Calculated properties

crystal	symmetry	system	functional	remark	result
wurtzite AlN	P63mc	Tc replacing Al, net spin 1 μB at charge +1 and 0 μB at charge 0	DD-r2SCAN	from an extrapolated curve; such barriers missed their lab check, and real ones can be far lower	ΔEb for hole capture, q = 0 (classical, from potential energy curves along the configuration coordinate) 2.47 eV
bare (10-10) face of GaN	-	F atom (bonded to C; F-C 1.37 Å; one of 4 alike) of intact adsorbed hexafluorobutadiene, coverage 1.01 per nm²	HSE06 ΔSCF on r2SCAN+rVV10 geometries	its lab check passed, but had no case like this	BE(F 1s) relative to E_vac of the surface prior to adsorption (single-line experimental calibration) 691.09 eV
second transition state of OH⁻-induced Si-Si bond cleavage in the Si cluster model Si(SiH3)(OH)2-SiH3 in aqueous solution	-	no further explicit waters, etchant at 1 mol/L, associative path; at this point: Si-Si breaks	B3LYP-D4/C-PCM	-	Si(central)–Si(leaving) bond length 2.987 Å; absolute value of the imaginary frequency 112 1/cm
the reaction CH3C(CH2)NH2* → CH2C(CH2)NH2* + H* on Al/Cu-terminated η2-CuAl(001) (axes b < c < a)	-	-	harmonic transition-state theory on optB88-vdW//rev-vdW-DF2	the same calculation in rev-vdW-DF2 missed its lab check on barriers	decadic logarithm of the forward rate coefficient in s⁻¹ at 200 °C 0.1; decadic logarithm of the forward rate coefficient in s⁻¹ at 300 °C 2.5; decadic logarithm of the forward rate coefficient in s⁻¹ at 400 °C 4.1; log10 of the reverse rate constant in s⁻¹ at 300 °C, per site at unit coverages 3.0; log10 of the reactive sticking coefficient at 300 °C 0.0
non-crystalline Ga-Zn oxide of metal composition Ga:Zn = 2:1	-	Ga atom (bonded to 4 O at 1.79 to 1.87 Å) (the higher in coupling of 2 such), defect-free, quenched sample 4	r2SCAN with semicore states	such values missed their lab check; a learned potential made the glass	NQCC C_Q for Ga-71 23.9 MHz
(01-12) GaF3 with one additional GaF3 unit	-	ligand transfer F* + SiCl2(CH3)2 → Cl* + SiFCl(CH3)2, which hands Cl to the added Ga atom (originally bonded to 6 F), 2.01 nm² cell	r2SCAN+rVV10	the product has a lower form	change in zero-point energy from the separated reactants to the separated products 0.00 eV
surface obtained by adding 4.6 F atoms per nm² to bare Cu(111)	-	recoil ejection of Cu from the surface, kick along the outward normal to the Cu atom, which has 9 Cu-Cu and 1 Cu-F bonds to the surface and lies 1.45 Å below the highest atom, 0.66 nm² cell at 0 K, one trajectory after a recoil of 5.57 eV	r2SCAN molecular dynamics	may be off, as the trajectory didn't conserve energy well	local magnetic moment in the atomic spheres of the Cu at 14.14 fs 0.00 μ_B; local magnetic moment in the atomic spheres of the Cu at 26.02 fs 0.00 μ_B; local magnetic moment in the atomic spheres of the Cu at 41.41 fs 0.00 μ_B; local magnetic moment in the atomic spheres of the Cu at 58.52 fs 0.00 μ_B; local magnetic moment in the atomic spheres of the Cu at 77.91 fs 0.00 μ_B; local magnetic moment in the atomic spheres of the Cu at 100.79 fs 0.00 μ_B
α-cristobalite SiO2(101) slab bearing 4.9 single silanols (≡Si-OH) per square nanometer of surface	-	band of the O-H stretch of OH bonded to Zn (one mode per cell) at the reacting site before the step Zn-O-H* + Hf(NMe2)4 → Zn-O-Hf(NMe2)3* + HNMe2 (earlier: ZnMe2 binds at O-H and loses Me as CH4, then H2O replaces the grafted group's Me with OH, releasing CH4), 1.6 nm² cell	PBEsol	such values missed their lab check in r2SCAN+rVV10	harmonic vibrational wavenumber ν̃ 3726 1/cm